Computed values

| Compound | Symmetry | System | Method | Remark | Result |
|---|---|---|---|---|---|
| the aqueous conversion of [SiO2F2]²⁻ (tetrahedral, singlet) to [SiF2(OH)4]²⁻ (octahedral, singlet) | - | balanced by liquid water | LC-ωPBE-D3(BJ)/SMD//B3LYP-D4 with no outer waters | not checked against measurements | standard Gibbs energy change at 25 °C 10.3 kJ/mol |
| InGaZnO₄ in the amorphous state | - | O atom (bonded to 1 In, 2 Ga and 1 Zn; 2.92 Å from the defect) at an O vacancy (charge 0; the missing O was bonded to 2 In and 2 Ga; nearest metals In at 1.6 Å, Ga at 2.0 Å, Ga at 2.4 Å, In at 2.6 Å and Zn at 2.9 Å) | r2SCAN | not checked against measurements; a learned potential made the glass; with the core hole its sign may differ | initial-state O 1s binding-energy shift (relative to its element's mean in the defect-free film) 0.08 eV; initial-state O 1s binding-energy shift (relative to the same atom without the defect) 0.16 eV |
| Ti₃SiC₂ | #194 | neutral vacant Si site (Va_Si) | RPBE on r2SCAN geometries | not checked against measurements | formation energy (against bulk Si) 1.96 eV |
| Pca2_1 Hf₀.₅Zr₀.₅O₂(111) ferroelectric capacitor with Rh(111) electrodes under short-circuit boundary conditions | - | 6-cation-layer ordered-alloy film, fcc Rh coherently strained to it, single domain, atomically abrupt interfaces, cubic fluorite as the polarization reference, P pointing from layer 1 to the last layer | r2SCAN+rVV10 | not checked against measurements | mean cation Bader charge in cation plane 1 2.59 e; mean cation Bader charge in cation plane 2 2.67 e; mean cation Bader charge in cation plane 3 2.67 e; mean cation Bader charge in cation plane 4 2.67 e; mean cation Bader charge in cation plane 5 2.67 e; mean cation Bader charge in cation plane 6 2.54 e |
| α-cristobalite SiO₂(101) with 4.9 Q³ silanols/nm² | - | N atom (in C6H17N2OZr; bonded to 2 C and Zr; one of 2 alike) of the adsorbed product of the step O-Zr(NEtMe)3* + H2O → O-Zr(NEtMe)2(OH)* + HNEtMe (earlier: Zr(NEtMe)4 binds at O-H and loses NEtMe as HNEtMe), surface coverage 0.61 nm⁻² | HSE06 ΔSCF on r2SCAN+rVV10 geometries | not checked against measurements; the product may have lower forms | core-level N 1s binding-energy shift (relative to N bonded to 2 C and Zr in gaseous Zr(NEtMe)4) 0.08 eV |
| gas-phase dissociation acnac → CH3C(O)CHC(CH3)N + CH3 | - | parent molecule: the neutral radical of the 4-methylamino-3-penten-2-onato ligand | B2GP-PLYP-D3(BJ)//ωB97X-D3(BJ) | not checked against measurements; spin-contaminated | bond dissociation energy at 0 K 2.98 eV |
| OH adsorbed on hydroxylated rutile SnO2(110), with 4.7 terminal OH and 4.7 bridging OH per nm² | - | non-dissociative adsorption, θ = 0.78 nm⁻² | rev-vdW-DF2//r2SCAN+rVV10 | not checked against measurements; depends on the slab's thickness; at best metastable, as a reacted form is lower in r2SCAN+rVV10 | adsorption energy (negative if bound) -0.67 eV |
| gas-phase dissociation InMe2(NEt2)⁺ → InMe(NEt2) + CH3⁺ | - | - | ωB97M-V//ωB97X-D3(BJ) | not checked against measurements | dissociation energy at 0 K 5.75 eV |
| amorphous indium gallium zinc oxide with an atomic ratio of In:Ga:Zn = 3:1:2 | - | O atom (bonded to 2 In and 2 Zn; 2.98 Å from the defect) at interstitial H (charge -1; as H on metal; nearest metals Zn at 1.6 Å, In at 2.1 Å, Zn at 2.6 Å, Zn at 2.7 Å and Zn at 3.1 Å) | HSE06 on r2SCAN geometries | such values missed their lab check; a learned potential made the glass; usually not the lowest form at this charge | quadrupole coupling C_Q of ¹⁷O 3.22 MHz |
| bare Mo(110) | - | C atom (bonded to H and 2 C, and to Mo of the surface; one of 4 alike) of intact adsorbed MgCp2, coverage 0.89 per nm² | RPBE ΔSCF on r2SCAN+rVV10 geometries | its lab check passed, but had no case like this; partly dissociated, with a bond stretched by over 18% | core-level C 1s binding energy (from the Fermi level, calibrated to one measured line) 283.82 eV |
| SiC | #186 | (0001) double Shockley stacking fault (6,2), polytype 4H, Zhdanov indices towards the silicon face, free hole carrier density 10×10²⁰ cm^-3 | r2SCAN | - | expansion normal to the fault -0.018 Å |
| LiLaSn₂ | #63 | geometry optimized at the r²SCAN level, axis convention c < a < b | HSE06 + Boltzmann transport with a constant mean free path | not checked against measurements | transverse orbital magnetoresistance Δρ/ρ (averaged over three axes, with field times mean free path at 100 T nm) 3.9 %; transverse orbital magnetoresistance Δρ/ρ (averaged over three axes, with field times mean free path at 1000 T nm) 81 %; longitudinal orbital magnetoresistance Δρ/ρ (averaged over three axes, with field times mean free path at 100 T nm) 3.2 %; longitudinal orbital magnetoresistance Δρ/ρ (averaged over three axes, with field times mean free path at 1000 T nm) 45 % |
| reaction Ru(Me-amd)(CO)2* → Ru(CO)2* + Me-amd* on Ru(10-15) | - | Me-amd: N,N'-dimethylacetamidinate | harmonic transition-state theory on r2SCAN+rVV10//rev-vdW-DF2 | the same calculation in rev-vdW-DF2 missed its lab check on barriers | log10 of the forward rate constant in s⁻¹ (200 °C) 10.6; log10 of the forward rate constant in s⁻¹ (300 °C) 11.1; log10 of the forward rate constant in s⁻¹ (400 °C) 11.4; log10 of the backward rate constant in s⁻¹ (300 °C, per site at unit coverages) 8.0 |
| gaseous triethylaluminium (AlEt3) | - | Al atom (bonded to 3 C), isolated molecule | r2SCAN+rVV10 | - | bond length Al-C 1.96 Å |
| monoclinic (P21/c) Hf0.5Zr0.5O2 with C on 12.5% of the cation sites | - | stress-free, one quasi-random Hf14Zr14C4O64 cell | PBEsol | - | mean static permittivity (at fixed strain) 16.5; lowest principal static permittivity (at fixed strain) 15.4; middle principal static permittivity (at fixed strain) 16.4; highest principal static permittivity (at fixed strain) 17.8 |
| amorphous In-Ga-Zn oxide (In:Ga:Zn = 5:1:3) | - | O atom (neighbours Ga at 1.89 Å (which has 4 O), Zn at 2.02 Å (4 O), In at 2.24 Å (6 O), In at 2.42 Å (5 O); 2.7 Å from the defect) at an O vacancy (charge 0; the missing O was bonded to 4 In; nearest metals In at 1.7 Å, In at 1.9 Å, In at 2.1 Å, In at 2.6 Å and Zn at 3.2 Å) | LAK on r2SCAN geometries | such values missed their lab check; a learned potential made the glass; it may ionize in a larger cell | quadrupole coupling C_Q of ¹⁷O 1.77 MHz; field-gradient asymmetry η 0.37 |
| gaseous CH3C(CH2)OH | - | 10 Pa in 100 Pa of N2 | unimolecular rate theory on r2SCAN-D4//PBE0-D3(BJ) | the same calculation in ωB97M-V missed its lab check on main-group rates; faster routes may be missing | log10 of an upper bound on the total one-step unimolecular decomposition rate in s⁻¹ (100 °C) -29.2; log10 of an upper bound on the total one-step unimolecular decomposition rate in s⁻¹ (200 °C) -19.4; log10 of an upper bound on the total one-step unimolecular decomposition rate in s⁻¹ (300 °C) -13.1; log10 of an upper bound on the total one-step unimolecular decomposition rate in s⁻¹ (400 °C) -8.6; temperature at which an upper bound on the total one-step unimolecular decomposition rate reaches 0.01 s⁻¹ 635 °C |
| the gas-phase ligand exchange BBr3 + Al(CH3)3 → BBr2CH3 + Al(CH3)2Br | - | - | r2SCAN-D4//ωB97X-D3(BJ) | not checked against measurements | reaction enthalpy at 298 K -124.2 kJ/mol |
| gallium zinc oxide (amorphous, 1 Ga per 5 Zn) | - | O atom (bonded to 3 Zn; 2.92 Å from the defect) at an O vacancy holding one H (charge -1; as H on metal; the missing O was bonded to 1 Ga and 2 Zn; nearest metals Zn at 1.8 Å, Zn at 2.1 Å, Zn at 2.7 Å, Zn at 2.7 Å and Ga at 2.9 Å) | r2SCAN | not checked against measurements; a learned potential made the glass; metals trap two of the electrons, and in HSE06 such forms are almost never as stable as charge +1; without the cell's charged background, about 0.2 eV higher per unit of positive charge; with the core hole its sign may differ | initial-state O 1s binding-energy shift (relative to its element's mean in the defect-free film) -1.16 eV; initial-state O 1s binding-energy shift (relative to the same atom without the defect) -0.22 eV |
| clean (001) surface of C54-TiSi₂ | - | MoO2Cl2 adsorbed on a full inhibitor layer of aniline (bound by aniline → C6H6N* + H*; 4.5 per nm²), 1.57 nm² supercell | optB88-vdW//r2SCAN+rVV10 | not checked against measurements; it binds more strongly between the inhibitors; the slab has a lower form | molecular adsorption energy (negative if bound) -0.46 eV |
| ordered Ge₀.₂₅Si₀.₇₅ | #115 | K substitutional on Si (K_Si), ordered alloy, Wyckoff 2g, site coordination 2 Si + 2 Ge, d_avg = 2.38 Å | DD-RSH-CAM | this charge state isn't settled | distance from the K atom to its nearest neighbour, Si (charge +2) 2.93 Å; displacement of the K atom from the lattice site (charge +2) 0.74 Å |
| reaction NiCp(NO)* → Ni(NO)* + (Cp)* on Al/Ni-terminated NiAl(110) | - | - | optB88-vdW//rev-vdW-DF2 | this method puts whole depositions too far uphill | reaction energy (each species adsorbed separately) 1.36 eV |
| ordered Hf₀.₅Zr₀.₅O₂ | #7 | H–vacancy complex (Hᵢ–Va_O), polar orthorhombic phase, Hf and Zr in alternate (001) planes, charge -1, at a 4-fold site of O, C1 symmetry, local vibrational mode: the highest of 2 | r2SCAN | - | harmonic wavenumber 1597 cm-1; harmonic wavenumber (D in place of the defect's H) 1137 cm-1 |
| bare m-HfO₂(1̄11) surface | - | C atom (bonded to 2 H, C and Al; C-C 1.54 Å, C-Al 1.98 Å) of intact adsorbed AlEt3, surface coverage 0.76 nm⁻² | HSE06 ΔSCF on r2SCAN+rVV10 geometries | not checked against measurements | core-level C 1s binding-energy shift (relative to C bonded to 2 H, C and Al in gaseous AlEt3) -1.25 eV |
| gaseous SiHCl2 | - | name: dichlorosilyl radical | binary-encounter-Bethe (BEB) theory on Hartree-Fock orbitals with an ωB97M-V threshold | - | peak total electron-impact ionization cross section 9.52 Å² |
| the reaction CH3CCHC* → CH2CCHC* + H* on Al-terminated θ-CuAl2(001) | - | - | RPBE//rev-vdW-DF2 | the surface itself rearranges | activation barrier from the adsorbed reactant 1.19 eV |
| clean InP (110) facet | - | reaction Zn (adatom) + In (top layer) → Zn (top layer) + In (adatom) (an adatom's exchange into the top layer), 1.47 nm² surface cell | transition-state theory on r2SCAN+rVV10 | not checked against measurements | log10 of the rate constant of crossing the barrier in s⁻¹ (400 °C) 4.7; log10 of the rate constant of crossing the barrier in s⁻¹ (550 °C) 6.1; log10 of the rate constant of crossing the barrier in s⁻¹ (700 °C) 7.2 |
| an O vacancy holding one H in amorphous In-Zn oxide (In:Zn = 1:3) | - | mean over sites | DD-PBE0 | a learned potential made the glass; not checked against measurements; in r2SCAN it would probably ionise first at some sites | lowest single-hop barrier (charge +1, from H on metal to a hydroxyl) 1.25 eV |
| gas-phase reaction BCl → B + Cl | - | - | ωB97M-V//PBE0-D3(BJ) | not checked against measurements | bond dissociation enthalpy at 298 K 520.0 kJ/mol; Gibbs energy of reaction at 298 K and 1 bar 489 kJ/mol; Gibbs energy of reaction at 500 K and 1 bar 467 kJ/mol; Gibbs energy of reaction at 700 K and 1 bar 444 kJ/mol |
| h-BN (monolayer, free-standing), defect: Sb_N | - | - | r2SCAN+rVV10 | such values missed their lab check | transition level above valence band (+1/0) -0.39 eV; transition level relative to the vacuum level (+1/0) -6.43 eV; transition level above valence band (0/-1) 4.87 eV; transition level relative to the vacuum level (0/-1) -1.17 eV |
| InP (F-43m) at a substitutional O doping level of 3.1×10²⁰ cm⁻³ (P-site dopant fraction x = 1.56%) | - | neutral dopant repeated periodically, cell clamped at the dopant-free r2SCAN+rVV10 lattice, SO coupling ignored | r2SCAN | not checked against measurements; its carriers are neither clearly free nor bound | shift of the valence band edge on doping (aligned at the host's cores) -0.026 eV; spectral weight kept by the valence band edge 96 %; share of the valence band edge on O 0.4 % |
| β-Si₃N₄(0001) functionalized with NH₂ at 6.0/nm² and NH at 6.0/nm² | - | band of the skeletal bend at CH bonded to two C and Hf (the lower in wavenumber of 2 such; 2 modes per cell) at the reacting site after the step N-H* + HfCp(NMe2)3 → N-Hf(C5H5)(NMe2)2* + HNMe2, cell area 1.5 nm² | PBEsol | not checked against measurements; the product may have lower forms | infrared intensity (per cell, field normal to the surface) 2.3 km/mol |